Calculated properties

* H diffusion along the coincidence interface of Cu(111) with N-terminated wurtzite AlN(000-1), matched at 13:9 surface cells, rotated by 13.9°, AlN strained by -2.2% and -2.2%: RPBE (remark: the same calculation in r2SCAN missed its lab check; an idealized interface; the cell's two interfaces act on each other across the thin layer) energy of substitutional H above the most favourable H configuration there 0.00 eV
* H diffusion along the Cu(111)/Ti(0001) coincidence interface, 4:3 interface supercell, azimuthal rotation 30°, misfit strain of -0.6% and -0.6% taken up by Ti: RPBE (remark: the same calculation in r2SCAN missed its lab check; an idealized interface) energy of substitutional H above the most favourable H configuration there 0.79 eV